Calculated properties

DFT-r2SCAN gives the neutral Rh(Ce) defect in Ce4Rh12Si [Im-3m] (34-atom supercell) an average DOS within approximately ±0.4 eV of the Fermi level of 1.048 states/eV per atom. DFT-HSE06 predicts that the (100) surface of BaSrSi [Pnma] (4.2 Å film) has a computed bandgap of 0.5 eV. DFT (LDA) predicts that a freestanding sheet of IrCo3Te8 [C2/m] (number of layers: 2) has an average DOS within approximately ±0.2 eV of the Fermi level of 0.554 states/eV per atom. DFT-HSE06 predicts that Se substituting for Te in a sheet of WTe2 (12.5% Se) has a computed widest band gap in the vicinity of the Fermi level of 1.549 eV and a computed ε(lowest unoccupied) − ε(highest occupied) of 1.549 eV. BEEF-vdW gives the Ge(Ni) defect in trirutile-type NiTa2O6 (1 out of 4) a net spin magnetic moment per cell of 5.999 μ_B and a largest on-site spin moment of 1.582 μ_B. HISS gives the neutral V(Pt) defect (next to 4 Pt and 8 Ti) in Ti5Pt3 [Cmmm] (32-atom supercell) an average DOS within approximately ±0.4 eV of the Fermi level of 0.730 states/eV per atom. DFT-r2SCAN predicts that the (101) surface plane of Hf4AlP [P4/mcc] (film thickness 8.2 Å) has an average DOS within approximately ±0.2 eV of the Fermi level of 0.724 states/eV per atom. DFT-r2SCAN gives Pt substituting for Al in WAlO4 [C2/m] (1 in 8) a lattice parameter a of 9.187 Å, a cell length b of 5.734 Å, a c-axis lattice parameter of 4.593 Å, a doped-site bond distance d_avg, averaged over the 6 nearest neighbours of 2.045 Å and a volumetric strain based on volume per atom of 1.771 %. DFT-r2SCAN predicts that CuGa3AsPTe2 [I212121] has a formation energy of -0.4 eV atom⁻¹. HISS gives the (010) surface plane of SrCa4O5 [C2/m] (film thickness 5.1 Å) a computed bandgap of 3.1 eV. DD-r2SCANH gives Na2TlBiI6 [R3] a computed widest band gap in the vicinity of the Fermi level of 3.512 eV and a computed ε(lowest unoccupied) − ε(highest occupied) of 3.512 eV. DFT-HSE06 predicts that Ba4Sn3Ge9 [Cm] (remark: doubtful: it includes the strain energy of another functional's geometry) has a formation energy of -0.3 eV atom⁻¹.